Computed values

SrTi<sub>2</sub>Si<sub>2</sub> in #139 by r2SCAN => maximum atomic magnetic moment μ<sub>max</sub> 0.69 Bohr magnetons, magnetization 0.00 T, unsigned degree of spin polarisation at E<sub>F</sub> 0.00 %, energy gain of the FM state over the most stable alternative spin configuration -6.3 meV per magnetic atom
Ir<sub>2</sub>MoO<sub>7</sub> in #4 by r²SCAN+rVV10 (remark: the magnetic order is undecided) => maximum atomic magnetic moment μ<sub>max</sub> 0.13 Bohr magnetons, magnetization 0.01 T, unsigned degree of spin polarisation at E<sub>F</sub> 5 %, energy gain of the FM state over the most stable alternative spin configuration 2 meV per magnetic atom
CuGaGeP<sub>3</sub> in #5 by r²SCAN+rVV10 => magnetic moment 0.0 Bohr magnetons per atom
Na<sub>2</sub>Ti<sub>7</sub>V<sub>2</sub>TcO<sub>22</sub> in #148 by r²SCAN+U => formation energy per atom -2.8 eV/atom
InSi in Cccm by PBEsol => magnetic moment 0.0 Bohr magnetons per atom
Sr<sub>3</sub>Ti<sub>2</sub>TcO<sub>9</sub> in #164 by r²SCAN+U => calculated band gap 1.0 eV
cobalt digermanide in #64 by r2SCAN => formation energy per atom 0.0 eV/atom
HfW<sub>2</sub>O<sub>5</sub> in #63 by r²SCAN+U => bulk modulus B 155 GPa
ordered NiHf<sub>0.5</sub>Zr<sub>0.5</sub>S<sub>3</sub> in #109 by r²SCAN+rVV10 => volume per atom 20 A^3/atom
MnPdPt in #25 by r2SCAN => D<sub>calc</sub> 13.31 g/cc, cohesive energy per atom 4.85 eV/atom, total density of states (TDOS) at E<sub>F</sub> 0.429 per eV per atom
CsNa<sub>2</sub>YAl<sub>2</sub>V<sub>8</sub>Si<sub>14</sub>O<sub>46</sub> in #1 by r²SCAN+U+rVV10 (remark: the magnetic order is undecided) => magnetic moment 0.1 Bohr magnetons per atom
Na<sub>2</sub>MgPb in #63 by r2SCAN => D<sub>calc</sub> 3.83 g/cc, ΔE vs. competing phases 71 meV per atom, cohesive energy per atom 1.85 eV/atom, total density of states (TDOS) at E<sub>F</sub> 0.11 per eV per atom